r²SCAN predicts that WC-type MoP (+2% biaxial strain in the (11-20) plane) has a lattice parameter along the a axis of 3.273 Å, a lattice parameter c of 3.245 Å, a crystallographic density D<sub>x</sub> of 7.124 g/cm³, an average nearest-neighbor distance of 2.473 Å, a shortest P–neighbor distance in the first coordination shell of 2.473 Å and a distance from phosphorus to the furthest atom in its first coordination sphere of 2.491 Å. In the lab, unstrained MoP (WC type, P-6m2) shows a = 3.23, c = 3.2 Å. In the lab, unstrained MoP (hexagonal, P-6m2) shows a density of 7.34 g/cm³ (298 K).
GGA-PBEsol predicts that CaMn<sub>2</sub>P<sub>2</sub> [I4/mmm] (-1% biaxial strain in the (001) plane) has a lattice parameter along the a axis of 3.773 Å, a lattice parameter c of 10.00 Å, a crystallographic density D<sub>x</sub> of 4.941 g/cm³, an average nearest-neighbor distance of 2.375 Å, a shortest Ca–neighbor distance in the first coordination shell of 2.979 Å and a distance from calcium to the furthest atom in its first coordination sphere of 3.133 Å.
r²SCAN predicts that ZrB12 [Fm-3m] has a lattice parameter along the a axis of 7.392 Å, a crystallographic density D<sub>x</sub> of 3.634 g/cm³ and an average nearest-neighbor distance of 1.762 Å. Measurements on ZrB12 (Fm-3m) find a = 7.408 Å (cubic) and a density of 3.6 g/cm³.
r²SCAN predicts that Ca2RhZnO6 [C2/m] (at 10 GPa) has a lattice parameter along the a axis of 9.229 Å, a lattice parameter c of 5.455 Å, a crystallographic density D<sub>x</sub> of 5.243 g/cm³, an average nearest-neighbor distance of 1.984 Å, a shortest Rh–neighbor distance in the first coordination shell of 1.903 Å and a distance from rhodium to the furthest atom in its first coordination sphere of 1.906 Å.
r²SCAN predicts that Lu<sub>2</sub>SSe<sub>2</sub> [Immm] (+1% uniaxial strain along [001]) has a lattice parameter along the a axis of 3.885 Å, a cell length b of 5.559 Å, a lattice parameter c of 12.13 Å, a crystallographic density D<sub>x</sub> of 6.843 g/cm³, an average nearest-neighbor distance of 2.741 Å and a shortest Lu–neighbor distance in the first coordination shell of 2.711 Å.
r²SCAN predicts that Mo<sub>8</sub>Cr [I4/mmm] has a lattice parameter along the a axis of 9.357 Å, a lattice parameter c of 3.125 Å, a crystallographic density D<sub>x</sub> of 9.950 g/cm³, an average nearest-neighbor distance of 2.679 Å, a shortest Mo–neighbor distance in the first coordination shell of 2.669 Å and a distance from molybdenum to the furthest atom in its first coordination sphere of 3.148 Å.
r2SCAN+D3(BJ) gives C<sub>18</sub>H<sub>10</sub>Cl<sub>2</sub>N<sub>2</sub>O<sub>4</sub> [P2<sub>1</sub>/c] a lattice parameter along the a axis of 12.03 Å, a lattice parameter c of 17.46 Å, a crystallographic density D<sub>x</sub> of 1.800 g/cm³, an average nearest-neighbor distance of 1.201 Å and a conventional-cell β of 114.3 degrees.
r²SCAN predicts that Ba2HfBiO6 [P-1] ((010) biaxial strain, ε = -0.8%) has a lattice parameter along the a axis of 5.970 Å, a cell length b of 6.054 Å, a lattice parameter c of 5.992 Å, a crystallographic density D<sub>x</sub> of 8.159 g/cm³, an average nearest-neighbor distance of 2.215 Å and a shortest O–neighbor distance in the first coordination shell of 2.063 Å.
r²SCAN gives CoPtNi<sub>2</sub>Si<sub>5</sub> [Imm2] (+3% biaxial strain in the (001) plane) a lattice parameter along the a axis of 3.892 Å, a cell length b of 3.902 Å, a lattice parameter c of 16.06 Å, a crystallographic density D<sub>x</sub> of 6.970 g/cm³, an average nearest-neighbor distance of 2.315 Å and a shortest Pt–neighbor distance in the first coordination shell of 2.480 Å.
r²SCAN gives SrSnSe<sub>2</sub> [Pmc2<sub>1</sub>] a lattice parameter along the a axis of 4.342 Å, a cell length b of 4.442 Å, a lattice parameter c of 12.53 Å, a crystallographic density D<sub>x</sub> of 5.008 g/cm³ and an average nearest-neighbor distance of 2.879 Å.
GGA-PBEsol predicts that CaAg<sub>2</sub>GeSSe<sub>3</sub> [P1] has a lattice parameter along the a axis of 6.149 Å, a cell length b of 6.172 Å, a lattice parameter c of 6.203 Å, a crystallographic density D<sub>x</sub> of 5.326 g/cm³ and an average nearest-neighbor distance of 2.429 Å.
r²SCAN gives Y<sub>2</sub>Cr<sub>2</sub>C<sub>3</sub> [C2/m] a lattice parameter along the a axis of 10.38 Å, a cell length b of 3.378 Å, a lattice parameter c of 5.547 Å, a crystallographic density D<sub>x</sub> of 5.634 g/cm³, an average nearest-neighbor distance of 2.071 Å and a conventional-cell β of 105.6 degrees.